Calculated properties

According to r²SCAN, Pb3ZnSn2Te6 [Amm2] has a lowest zone-centre optic mode frequency (negative when imaginary) of -99.82 cm^-1. At the GGA-PBEsol level, BaFe<sub>2</sub>C<sub>2</sub> [I4/mmm] (biaxially strained by -3% in the (001) plane) shows a lowest zone-centre optic mode frequency (negative when imaginary) of 95.12 cm^-1. At the GGA-PBEsol level, BaLa<sub>2</sub>O<sub>3</sub> [P-3m1] shows a lowest zone-centre optic mode frequency (negative when imaginary) of 82.27 cm^-1. At the SOGGA level, hexagonal HfB<sub>2</sub> (under uniaxial strain of +2% in the [1-100] direction) shows a lowest zone-centre optic mode frequency (negative when imaginary) of 446.3 cm^-1. At the PET-OMAD-S (machine-learned potential) level, MgY<sub>3</sub>N [Pm-3m] (biaxially strained by +1.5% in the (001) plane) shows a lowest zone-centre optic mode frequency (negative when imaginary) of 121.5 cm^-1. At the GGA-PBEsol level, Sr2RuCdO6 [C2/m] shows a lowest zone-centre optic mode frequency (negative when imaginary) of 74.52 cm^-1. At the r²SCAN+D3(BJ) level, ordered In<sub>0.5</sub>Ga<sub>0.5</sub>O [P3m1] shows a lowest zone-centre optic mode frequency (negative when imaginary) of 47.01 cm^-1. According to GGA-PBEsol, Rb<sub>2</sub>RuO<sub>2</sub>Cl<sub>4</sub> [I4/mmm] (remark: doubtful: two programs disagree under PBEsol) has a lowest zone-centre optic mode frequency (negative when imaginary) of -117.2 cm^-1. At the PET-MAD-S 1.6 (machine-learned potential) level, SrPdSi [P63/mmc] shows a lowest zone-centre optic mode frequency (negative when imaginary) of 65.03 cm^-1. At the GGA-PBEsol level, YLuSi<sub>2</sub>O<sub>7</sub> [C2] shows a lowest zone-centre optic mode frequency (negative when imaginary) of 99.63 cm^-1, a mean high-frequency relative permittivity of 3.309 and an orientationally averaged refractive index in the long-wavelength limit of 1.819. At the MACE-MPA-0 (machine-learned potential) level, CoB [Pnma] (ε<sub>biax</sub> = +3% in the (010) plane, all other strains zero) shows a lowest zone-centre optic mode frequency (negative when imaginary) of 149.6 cm^-1. At the GGA-PBEsol level, Y<sub>6</sub>MoO<sub>12</sub> [R-3] (under uniaxial strain of -3% in the [11-20] direction) shows a lowest zone-centre optic mode frequency (negative when imaginary) of 105.5 cm^-1, a mean high-frequency relative permittivity of 4.921 and an orientationally averaged refractive index in the long-wavelength limit of 2.218.